Simulation summary

InSb in P3m1, Ge-on-In substitution, sublattice concentration 1/18; PBEsol (remark: doubtful); net spin magnetization integrated over the cell 0.229 μ_B; highest spin magnetic moment among all atomic sites 0.023 μ_B